| Crystal | Space group | Functional | Electron-electron repulsion parameter μ |
|---|---|---|---|
| Pd3BH | R3c, rhombohedral | a calculation of the electrons' pair interaction (RPA screening on LDA's bands) | 0.16 |
| LuS (lutetium monosulfide) | P-6m2, hexagonal | a calculation of the electrons' pair interaction (RPA screening on LDA's bands) | 0.56 |
| Mo2TiC2 | R-3m, rhombohedral | a calculation of the electrons' pair interaction (RPA screening on LDA's bands) | 0.29 |
| Sc2HfTi6 | P6/mmm | a calculation of the electrons' pair interaction (RPA screening on LDA's bands) | 0.31 |